Relaxed structures from a DFT study of B on In's site next to interstitial H in InP (F-43m)

They can include metastable forms, forms that only their symmetry keeps from distorting, and reference structures, such as a clean host or a free molecule. Many lattices were held, and may come from another functional. Learned potentials proposed many of the starting structures, and made any amorphous part.

A supercell with the defect (1 B, 1 H, 107 In and 108 P atoms, net moment 1 μB), relaxed in HSE06:
217
Lattice="0 0 17.7201 0 17.7203 0 -17.7203 0 0" pbc="T T T"
In -2.807 2.843 0.001
In -5.932 11.789 -0.001
In -0.004 11.823 0.004
In -3.012 14.709 0.007
In -14.876 14.913 0
In -5.898 17.717 0.004
H -0.51 17.205 0.516
P -16.415 1.306 1.131
P -10.331 1.481 1.473
P -4.406 1.47 1.469
P -13.323 4.398 1.455
P -7.374 4.427 1.471
P -1.462 4.44 1.461
P -16.239 7.389 1.473
P -10.354 7.367 1.471
P -4.423 7.379 1.471
P -13.294 10.347 1.472
P -7.404 10.316 1.48
P -1.478 10.341 1.478
P -4.472 13.249 1.5
P -16.25 13.315 1.469
P -10.342 13.297 1.471
P -7.38 16.242 1.478
P -13.281 16.259 1.461
P -1.636 16.087 1.634
In -14.876 0 2.808
In -0.002 2.844 2.806
In -8.858 0.003 2.95
In -11.836 2.942 2.941
In -5.894 2.951 2.941
In -14.779 5.884 2.941
In -8.865 5.897 2.946
In -2.948 5.902 2.948
In -17.718 8.863 2.95
In -11.824 8.855 2.946
In -14.77 11.827 2.941
In -11.819 14.773 2.947
In -5.914 8.844 2.951
In -8.877 11.807 2.951
In -2.966 11.793 2.966
In -0.007 14.709 3.011
In -5.929 14.754 2.966
In -3.013 17.713 3.012
P -13.369 1.449 4.347
P -16.273 4.351 4.346
P -7.376 1.478 4.423
P -1.469 1.47 4.405
P -10.35 4.417 4.418
P -4.424 4.428 4.424
P -13.304 7.37 4.418
P -7.391 7.37 4.431
P -1.472 7.378 4.423
P -16.243 10.345 4.423
P -10.35 10.329 4.431
P -4.442 10.316 4.442
P -13.293 13.296 4.424
P -7.405 13.278 4.442
P -10.342 16.249 4.423
P -16.25 16.252 4.405
P -1.5 13.249 4.471
P -4.472 16.22 4.472
In -11.857 0.008 5.859
In -5.932 0.001 5.932
In -14.779 2.942 5.872
In -8.863 2.95 5.898
In -2.941 2.951 5.893
In -17.713 5.863 5.859
In -11.818 5.903 5.898
In -5.907 5.898 5.907
In -2.952 8.844 5.914
In -14.771 8.857 5.899
In -8.865 8.855 5.905
In -11.823 11.814 5.906
In -5.915 11.806 5.915
In 0.001 11.789 5.931
In -14.77 14.779 5.893
In -8.877 14.769 5.913
In -2.966 14.754 5.928
In -0.004 17.717 5.897
P -16.246 1.474 7.372
P -10.353 1.465 7.358
P -4.423 1.478 7.375
P -13.302 4.419 7.361
P -7.383 4.42 7.383
P -1.472 4.426 7.374
P -16.255 7.367 7.358
P -10.343 7.378 7.381
P -4.431 7.37 7.391
P -13.301 10.337 7.383
P -7.391 10.329 7.391
P -1.48 10.317 7.404
P -16.243 13.297 7.376
P -10.35 13.289 7.391
P -4.442 13.278 7.405
P -13.294 16.249 7.374
P -7.404 16.24 7.404
P -1.478 16.242 7.379
In -11.811 2.954 8.842
In -14.767 5.909 8.843
In -14.767 0.005 8.853
In -8.875 0.007 8.874
In -2.95 0.003 8.857
In -5.899 2.95 8.863
In -17.716 2.953 8.853
In -8.857 5.906 8.857
In -2.946 5.897 8.865
In -17.713 8.846 8.874
In -11.815 8.863 8.857
In -5.905 8.855 8.865
In -14.771 11.822 8.863
In -8.865 11.815 8.865
In -2.952 11.807 8.876
In -17.718 14.771 8.857
In -11.824 14.774 8.865
In -5.914 14.769 8.876
P -13.283 1.479 10.324
P -1.473 1.481 10.331
P -16.241 4.437 10.325
P -10.331 4.426 10.331
P -4.418 4.417 10.35
P -13.295 7.39 10.331
P -7.381 7.378 10.343
P -10.343 10.339 10.342
P -4.431 10.329 10.35
P -13.304 13.302 10.35
P -7.391 13.289 10.35
P -1.472 13.297 10.342
P -16.239 16.247 10.331
P -4.423 16.249 10.342
P -7.358 1.465 10.353
P -1.471 7.367 10.353
P -16.255 10.363 10.353
P -10.354 16.25 10.353
In -17.706 0.014 11.803
In -11.833 0.008 11.832
In -2.941 2.941 11.836
In -14.749 2.972 11.789
In -8.842 2.954 11.811
In -17.712 5.888 11.833
In -11.803 5.917 11.803
In -5.898 5.903 11.817
In -14.767 8.878 11.811
In -8.857 8.863 11.815
In -2.946 8.855 11.823
In -11.818 11.822 11.817
In -5.907 11.814 11.822
In -14.779 14.78 11.836
In -8.865 14.774 11.823
In -2.948 14.773 11.818
In -5.859 0.008 11.857
In -17.713 11.861 11.857
P -16.221 1.499 13.257
P -10.324 1.48 13.282
P -13.277 4.443 13.277
P -7.361 4.418 13.302
P -1.455 4.397 13.323
P -16.241 7.396 13.283
P -10.331 7.39 13.295
P -4.418 7.37 13.303
P -7.383 10.337 13.3
P -1.472 10.347 13.294
P -13.302 10.359 13.302
P -10.35 13.302 13.303
P -4.424 13.296 13.292
P -7.374 16.249 13.293
P -13.323 16.265 13.322
P -1.462 16.26 13.28
P -4.346 1.447 13.369
P -16.273 13.374 13.369
In -11.789 2.972 14.748
In -14.748 5.931 14.748
In -14.794 0.046 14.794
In -8.854 0.005 14.767
In -17.675 2.925 14.795
In -5.872 2.942 14.778
In -8.842 5.909 14.766
In -2.941 5.884 14.779
In -17.716 8.867 14.767
In -11.811 8.878 14.766
In -5.899 8.857 14.77
In -14.779 11.848 14.778
In -8.863 11.822 14.77
In -2.942 11.827 14.769
In -11.836 14.78 14.778
In -5.894 14.779 14.769
In -2.807 -0.001 14.877
In -0.002 14.914 14.876
P -13.257 1.5 16.22
P -7.372 1.475 16.246
P -10.324 4.438 16.241
P -16.221 4.463 16.221
P -13.283 7.396 16.241
P -1.473 7.389 16.239
P -16.246 10.349 16.246
P -4.423 10.345 16.242
P -7.376 13.297 16.242
P -10.331 16.247 16.239
P -4.406 16.252 16.25
P -4.346 4.351 16.273
P -7.358 7.367 16.255
P -10.353 10.363 16.255
P -1.469 13.315 16.25
P -13.369 13.374 16.272
P -1.13 1.303 16.417
P -16.415 16.589 16.414
B -17.496 0.219 17.501
In -11.804 0.014 17.706
In -14.794 2.926 17.675
In -8.854 2.953 17.716
In -17.706 5.917 17.706
In -11.833 5.888 17.712
In -5.859 5.863 17.712
In -8.875 8.846 17.713
In -14.768 8.867 17.716
In -2.95 8.863 17.717
In -11.857 11.861 17.712
In -8.858 14.77 17.717
